SiO2 (space group I41/amd), +3% biaxial strain in the (100) plane; BKS (force field); energy difference ΔE with respect to the unstrained lattice: 27.33 meV/atom; mean in-plane stress σ_∥ (positive = tensile): 16.62 GPa
Ni₃Sn₂Sb₂ (nickel tin antimonide) (space group C2/m), +1% biaxial strain in the (001) plane; PBE; mean atomic volume: 18.9 Å³/atom
DyLaRu₆C₄ (dysprosium lanthanum ruthenium carbide) (space group P6/mmm); r2SCAN (remark: doubtful: the run may have ended in a false, metastable or unconverged electronic or spin state); density of states N(E) averaged over approximately E_F ± 0.4 eV: 0.569 states/eV per atom; spin polarisation in the vicinity of the Fermi level: -40.38 %; maximum spin magnetic moment on a single atom: 4.700 μ_B
Br1 Cl2 Na3 (space group P6̄m2), +1.5% biaxial strain in the (0001) plane; r2SCAN; energy difference ΔE with respect to the unstrained lattice: 0.893 meV/atom; mean in-plane stress σ_∥ (positive = tensile): 0.838 GPa